clean molybdenum (110) surface, reaction Hf(NMe2)4 → Hf(NMe2)3* + NMe2* (Hf(NMe2)4 = tetrakis(dimethylamido)hafnium) at a full inhibitor layer of trimethoxy(propyl)silane (bound by Si(nPr)(OMe)3 → SiC5H13O2* + CH2O* + ½ H2; 2.0 per nm²), supercell area 1.54 nm², p_gas = 10 Pa; transition-state theory on r²SCAN+rVV10 (remark: not checked against measurements; an unconfirmed saddle; the inhibitors move aside, over an unknown barrier; the product can fall back, so it assumes a further step that takes 1 s; with estimated vibrations); common logarithm of the net per-site reaction rate in s⁻¹ at 150 °C, competition from other reactions ignored: -15.1; common logarithm of the net per-site reaction rate in s⁻¹ at 250 °C, competition from other reactions ignored: -15.9; common logarithm of the net per-site reaction rate in s⁻¹ at 350 °C, competition from other reactions ignored: -16.4
amorphous SiO2 with 4.1 OH per nm², reaction [C2H3O2]* + Ru(PhEt)(Et-chd) → [C2H3O2]Ru(PhEt)* + Et-chd (Ru(PhEt)(Et-chd) = (1-ethyl-1,4-cyclohexadiene)(ethylbenzene)ruthenium) at a full inhibitor layer of acetic acid (bound by AcOH + OH* → C2H3O2* + H2O; 3.4 per nm²), less one molecule per cell,, 1.45 nm² cell, gas at 10 Pa; transition-state theory on r²SCAN+rVV10 (remark: not checked against measurements; crowded by its periodic images; from a constrained structure, not a true saddle; one patch of a glass that a learned potential made; the products lie above the transition state; the slab has a lower form; with estimated vibrations); common logarithm of the net per-site reaction rate in s⁻¹ at 150 °C, competition from other reactions ignored: -24.1; common logarithm of the net per-site reaction rate in s⁻¹ at 250 °C, competition from other reactions ignored: -19.6; common logarithm of the net per-site reaction rate in s⁻¹ at 350 °C, competition from other reactions ignored: -16.8